Simulation summary

compound & space group & case & method & remark & result \\
\hline
the gas-phase reaction Ir(thd)(C2H4)2 → Ir(thd)(C2H4) + C2H4 & - & thd: 2,2,6,6-tetramethyl-3,5-heptanedionato & a collision-limit estimate on PBE0-D3(BJ) & not checked against measurements & log10(k∞,max/s⁻¹) at 200 °C -6.7; log10(k∞,max/s⁻¹) at 300 °C -2.2; log10(k∞,max/s⁻¹) at 400 °C 1.0 \\
I⁻ + CH⁺ ion-pair channel of gas-phase CHI under electron impact & - & - & ωB97M-V//ωB97X-D3(BJ) & not checked against measurements; a ground state's spin is unsure & thermodynamic energy threshold E$_{thr}$ at 0 K 10.35 eV \\
Al(CH3CH(CH2)CH3)2(iPr-amd) adsorbed on Al-terminated θ-CuAl2(001) & - & iPr-amd: N,N'-diisopropylacetamidinate & r2SCAN+rVV10//rev-vdW-DF2 & the same calculation in rev-vdW-DF2 missed its lab check on binding energies & free energy of adsorption with harmonic vibrational contributions at 200 °C and 10 Pa 0.38 eV; free energy of adsorption with harmonic vibrational contributions at 300 °C and 10 Pa 0.69 eV; free energy of adsorption with harmonic vibrational contributions at 400 °C and 10 Pa 0.99 eV \\
SiO$_2$(101) (α-cristobalite) with 4.9 F nm⁻² & - & ligand transfer F* + AlCl3 → Cl* + AlFCl2, which hands Cl to a top Si atom (originally bonded to 3 O and 1 F), surface unit cell of 1.63 nm² & rev-vdW-DF2//r2SCAN+rVV10 & not checked against measurements & reactant adsorption energy before reaction (negative means binding) -0.55 eV; reaction energy at infinite separation of both reactants and products 0.24 eV; reaction energy from the separated reactants to the adsorbed products, before desorption -0.39 eV; E$_{des}$(product) 0.62 eV \\
breakdown of CH$_3$NH$_2$ already adsorbed on cobalt (0001) into CH$_3$* and NH$_2$* & - & - & r2SCAN+rVV10//rev-vdW-DF2 & not checked against measurements & reaction energy for separately adsorbed reactants and products -0.37 eV \\
hydrogenated amorphous silicon carbide (SiC:H) with 42% H (modelled as Si40C44H60) & - & one Xe atom, at one cell's bottleneck, in a ring of 10 Si and 10 C atoms, centred 1.31 Å from the nearest atom of the undisturbed glass, closest contact Xe to H 2.27 Å, at the transition state & r2SCAN+rVV10 & the glass is a bond-switching model & highest harmonic eigenfrequency of the guest with the glass immobilised 160 cm⁻¹; 2nd highest guest harmonic frequency in the frozen-host approximation 100 cm⁻¹ \\
MoOI/Mo(111) & - & - & detailed balance with unit sticking on rev-vdW-DF2 & this method missed its lab check on binding energies & base-10 logarithm of the desorption rate constant in s⁻¹ at 200 °C -58.9; base-10 logarithm of the desorption rate constant in s⁻¹ at 300 °C -45.4; base-10 logarithm of the desorption rate constant in s⁻¹ at 400 °C -36.0 \\
Ir(111)-(2×2)-O (θ = 1/4, fcc sites) & - & Si atom (bonded to H and 3 Cl, and to O and Ir of the surface) of intact adsorbed SiHCl3, at a coverage of 0.98/nm² & RPBE ΔSCF on r2SCAN+rVV10 geometries & its lab check passed, but had no case like this; partly dissociated, with a bond stretched by over 18%; at best metastable, as a reacted form is lower & Si 2p3/2 core-electron binding energy (CEBE) from E$_F$ on a scale anchored to one measured line 101.04 eV \\
a-Al$_2$O$_3$ slab with 7.2 surface OH per nm² & - & reaction [C5H9O2]* + Mo(CO)6 → [C5H9O2]Mo(CO)5* + CO at a full inhibitor layer of pivalic acid (bound by tBuCOOH + OH* → C5H9O2* + H2O; 3.6 per nm²), less one molecule per cell,, 1.11 nm² surface unit cell & r2SCAN+rVV10 & not checked against measurements; one patch of a glass that a learned potential made; the slab has a lower form & transition-state energy referenced to the reactants at infinite separation 1.10 eV; E$_{TS}$ − E$_{IS}$, with the adsorbed state as initial state (IS) 1.62 eV; final-state energy with products adsorbed, relative to reactants at infinite separation 0.60 eV; reaction energy including product desorption, relative to the separated reactants 1.02 eV \\
O vacancy near the Al$_2$O$_3$/4H-SiC(0001) interface & - & 4H-SiC(0001)/a-Al$_2$O$_3$, Si face, interface 1, 4.8 Å into a-Al$_2$O$_3$, site coordinated by 4 Al & HSE06 hybrid DFT & one site in one model; shallow levels aren't counted; a lower structure may be missing & favoured charge state with the Fermi energy at the 4H-SiC VBM 2 e; stable defect charge in the n-type limit (E$_F$ = E$_{CBM}$) of 4H-SiC 0.00 e \\
HfCl$_4$/a-HfO$_2$ with 6.7 surface OH groups per nm² & - & adsorbed as the whole molecule, 0.84 per square nanometre & r2SCAN+rVV10 & not checked against measurements; one small patch, and a learned potential made the glass & adsorption energy E$_{ads}$ (negative = exothermic) -2.85 eV \\
gas-phase dissociative ionization e⁻ + ZrF(NMe2) → ZrF + NMe2⁺ + 2 e⁻ & - & - & B2GP-PLYP-D3(BJ)//ωB97X-D3(BJ) & not checked against measurements; a ground state's spin is unsure; spin-contaminated; the ion is taken intact, though it has a lower isomer & thermodynamic energy threshold E$_{thr}$ at 0 K 12.72 eV \\
Re + Hg system (two neutral atoms in free space) & - & pair energy minus the sum of the isolated-atom energies, lowest state found & scalar-relativistic PBE0 & not checked against measurements; lacks spin-orbit coupling, which matters here & interatomic potential at 1.2 Å 135.5 eV; interatomic potential at 1.3 Å 89.02 eV; interatomic potential at 1.4 Å 59.48 eV; interatomic potential at 1.5 Å 40.39 eV; interatomic potential at 1.6 Å 27.46 eV; interatomic potential at 1.8 Å 12.67 eV \\
ZnO (P63mc) with Y on 2.78% of the Zn sites (1.2×10²¹ cm⁻³) & - & periodic array of neutral dopants, at the undoped r2SCAN lattice, no spin-orbit coupling & HSE06 on r2SCAN geometries & this method missed its lab check & m$_{opt}$,∥c (undoped host, RBA, matched electron concentration) 0.435 m_0; conductivity effective mass perpendicular to c (pristine host, rigid-band model, same electron density) 0.453 m_0 \\
amorphous InGaZnO4 & - & Ga atom (bonded to 4 O; 2.70 Å from the defect) at interstitial H (charge -1; as a hydroxyl; nearest metals Zn at 2.3 Å, Zn at 2.5 Å, Ga at 2.6 Å, Zn at 2.6 Å and Ga at 2.7 Å) & r2SCAN meta-GGA & such values missed their lab check; a learned potential made the glass; metals trap two of the electrons, and in HSE06 such forms are almost never as stable as charge +1 & gallium-71 quadrupolar coupling C_Q 17.2 MHz; quadrupolar asymmetry parameter η$_Q$ 0.36 \\
reaction SiH$_2$I$_2$(a) → SiH$_2$I(a) + I(a) on δ-Ni$_2$Si(100), Ni termination, b < a < c axis convention & - & - & harmonic transition-state theory on r2SCAN+rVV10//rev-vdW-DF2 & the same calculation in rev-vdW-DF2 missed its lab check on barriers; it probably has a faster way to split & base-10 logarithm of the reactive sticking coefficient at 300 °C 0.0 \\
amorphous ternary oxide containing indium and gallium in a mole ratio of 1 to 5 & - & O atom (bonded to 1 In and 2 Ga at 1.87 to 2.11 Å) (the higher in coupling of 2 such), defect-free, melt-quenched sample 1 & HSE06 on r2SCAN geometries & such values missed their lab check; a learned potential made the glass & ¹⁷O NMR quadrupolar coupling parameter C_Q 5.48 MHz \\
hydrogenated amorphous silicon carbon nitride (SiCN:H) with 39 at.% H (model composition Si$_{36}$N$_{22}$C$_{28}$H$_{54}$) & - & one H2 molecule, single-cell bottleneck, center-to-nearest-atom distance 1.96 Å in the pristine glass, closest gas–glass approach 1.84 Å between H and H & transition-state theory on r2SCAN+rVV10 & not checked against measurements; the glass is a bond-switching model; uncertain by an order of magnitude or more; a real film may be far more permeable & decadic logarithm of the gas permeability coefficient in mol·m⁻¹·s⁻¹·Pa⁻¹ for that cell at infinite dilution and 25 °C -16.1; decadic logarithm of the gas permeability coefficient in mol·m⁻¹·s⁻¹·Pa⁻¹ for that cell at infinite dilution and 200 °C -14.8; decadic logarithm of the gas permeability coefficient in mol·m⁻¹·s⁻¹·Pa⁻¹ for that cell at infinite dilution and 400 °C -14.1 \\
polar orthorhombic HfO$_2$ (space group 29) with cation-site Nd at 12.5% and compensating O vacancies on 3.12% of the O sublattice & - & zero external stress, random alloy modelled by one Hf$_{28}$Nd$_4$O$_{62}$ SQS & HSE06 hybrid DFT & not checked against measurements; the polar phase is strongly distorted & lattice parameter a 5.249 Å; lattice constant b 5.106 Å; lattice constant c 5.156 Å \\
clean (100) surface of TiN & - & C atom (bonded to 3 H and C) of intact adsorbed acetic acid, at a coverage of 0.86/nm² & r2SCAN ΔSCF on r2SCAN+rVV10 geometries & its lab check passed, but had no case like this; the hole is probably overscreened in this small cell; a charge-transfer final state, so the main line may lie higher & C 1s core-electron binding energy (CEBE) from E$_F$ on a scale anchored to one measured line 286.98 eV \\
β-Si$_3$N$_4$ & - & Mg–vacancy complex (MgSi–VN), lowest-energy structure taken separately for each charge & DD-r2SCAN & not checked against measurements & (-1/-2) CTL above the VBM 4.95 eV; pressure coefficient of the (-1/-2) charge transition level with respect to the valence band edge 25 meV/GPa; pressure coefficient of the energy separation from the (-1/-2) level up to the CBM -11 meV/GPa \\
first transition state in the aqueous cleavage of the Ge-H bond of GeH(GeH3)(OH)-H (a cluster model of germanium) by OH⁻ & - & 3 further explicit waters, etchant at 1 mol/L, associative path; at this point: Ge-O forms and H transfer & B3LYP-D4/C-PCM & - & Ge–H distance to the leaving group 1.541 Å; abs(ν$_{imag}$) 844 cm⁻¹; length of the partially formed Ge-O bond 2.678 Å; ∠(forming bond, bond to LG) 78 deg \\
amorphous In-Ga-Zn oxide (In:Ga:Zn = 2:2:1) & - & O atom (of a hydroxyl; neighbours Zn at 1.99 Å (which has 4 O), In at 2.17 Å (5 O), In at 2.59 Å (6 O); H at 1.010 Å; 1.01 Å from the defect) at interstitial H (charge +1; as a hydroxyl; nearest metals Zn at 2.4 Å, In at 2.6 Å, In at 2.7 Å, Zn at 2.8 Å and Ga at 2.9 Å) & LAK on r2SCAN geometries & such values missed their lab check; a learned potential made the glass & ¹⁷O NMR quadrupolar coupling parameter C_Q -3.49 MHz; quadrupolar asymmetry parameter η$_Q$ 0.41 \\
hydroxyl-covered anatase TiO$_2$(001) with a terminal OH density of 4.7 × 10¹⁴ cm⁻² & - & surface O atom (bonded to H and Ti, and to Ti of the adsorbate; 0.5 Å above the adsorbate-free surface's top heavy atom) beside the adsorbed product of the step O-TiCl3* + H2O → O-TiCl2(OH)* + HCl (earlier: TiCl4 binds at O-H and loses Cl as HCl), at a coverage of 0.78/nm² & PBEsol ΔSCF on r2SCAN+rVV10 geometries & its lab check passed, but had no case like this; the real surface's full reconstruction is left out; the product may have lower forms & oxygen 1s ionisation energy referred to the adsorbate-free surface's vacuum level after calibration against a single measured line 537.55 eV; O 1s BE shift from the substrate signal 1.86 eV \\
V_N in the a-Al$_2$O$_3$/TaN(001) stack (two TaN(001) electrodes, O excess of 4.8 nm⁻²) & - & in the interfacial atomic layer of the electrode at interface 1, 5 Ta nearest neighbours, areal density 8.0×10¹³ cm⁻² & HSE06 hybrid DFT & one site in one model; includes a wider rearrangement of the stack; only its sign was checked against measurements & electron barrier shift (positive for an increase in effective work function) 0.16 eV \\
gallium nitride (GaN) & - & substitutional Mg on the Ga site (MgGa), charge 0, spin 1/2, about C1 symmetry, nucleus: N with 3 Ga at 1.90 to 1.91 Å and 1 Mg at 2.05 Å, with the most spin, mean of 2 alike & DD-PBE0 on HSE06 geometries & may not be the lowest state of this charge; the cell is far too small for this state & isotropic ¹⁴N hfcc 1.20 MHz; ¹⁴N anisotropic hyperfine constant b (A∥ = a + 2b) 2.51 MHz; ¹⁴N quadrupole coupling constant e²qQ/h -1.63 MHz; net spin within the atom's Voronoi cell 0.047 electrons \\
gaseous Ru(acac)3⁺ & - & triplet, cation of: tris(acetylacetonato)ruthenium & ωB97X-D3(BJ) & - & shortest distance from the central ruthenium atom to a ligand oxygen atom 1.952 Å; maximum centre-to-ligand Ru–O distance 1.975 Å; min ∠O-Ru-O 89 deg; largest O–Ru–O bond angle 180 deg \\
atomic Cl on AlN(0001) with a 3:1 mix of OH and H$_2$O on the top-layer Al atoms & - & surface coverage 1.00 /nm² & RPBE-D3//r2SCAN+rVV10 & not checked against measurements; the slab has an unscreened polarization field; the surface is metastable, as it has a lower form; a bond of the surface opens & adsorption energy E$_{ads}$ (negative = exothermic) -0.73 eV; E$_{ads}$ (vs. ½ Cl$_2$) 0.56 eV \\
otherwise H-covered Si0.5Ge0.5(001)-2×1, strained to the lattice of Si (−2.0%) & - & reaction SiHCl3(g) → SiHCl2* + Cl* (dissociative adsorption; SiHCl2 goes to the Ge atom and Cl to the Si atom) at the two atoms of one dimer (bare Si and bare Ge), 2.36 nm² cell & RPBE//r2SCAN+rVV10 & not checked against measurements; one random arrangement of the alloy & reactant adsorption energy (negative if bound) 0.38 eV; reaction energy relative to the separated reactants -1.15 eV \\
otherwise clean Ge(001)-2×1 & - & reaction C(CH3)3* → H* + CH2C(CH3)2(g) (β-hydride elimination; the group's β H atom goes to a surface Ge atom that is two bonds from its site) at the two atoms of one dimer (Ge-C(CH3)3 and Ge-H), 2.56 nm² cell & r2SCAN+rVV10 & not checked against measurements & reaction energy including product desorption 1.87 eV; ΔE$_r$ to the adsorbed product state, prior to desorption 0.81 eV; energy required to desorb the gaseous product 1.06 eV \\
Sr-Ag compound SrAg$_5$ & P6/mmm & - & TASK & not checked against measurements & ballistic conductance per unit area across the (0001) plane 0.776 ×10¹⁵ S/m²; ballistic conductance per unit area across the (10$\bar{1}$0) plane 0.491 ×10¹⁵ S/m²; ballistic conductance per unit area across the (11$\bar{2}$0) plane 0.499 ×10¹⁵ S/m²; ballistic conductance per unit area across the (10$\bar{1}$1) plane 0.680 ×10¹⁵ S/m²; ballistic conductance per area, mean over all planes 0.606 ×10¹⁵ S/m² \\
bare W(110) surface relative to amorphous SiO$_2$ with 4.1 OH nm⁻² & - & initial uptake of trimethylaluminium after the inhibitor acetic acid (100 Pa; a layer with a one-molecule gap in each cell wherever it stays), p$_{precursor}$ = 10 Pa & transition-state theory on optB88-vdW//r2SCAN+rVV10 (no better than guessing on published processes) & r2SCAN+rVV10 missed its lab check on sticking probabilities; first steps on ideal surfaces, not a film's selectivity; one patch of a glass that a learned potential made; the slab has a lower form; this approach missed its lab check on selectivity; uptake on SiO2 may be too low; uptake on W(110) is rough & lg of the substrate-to-substrate uptake rate ratio, W(110) divided by SiO$_2$, T = 150 °C -13.2 \\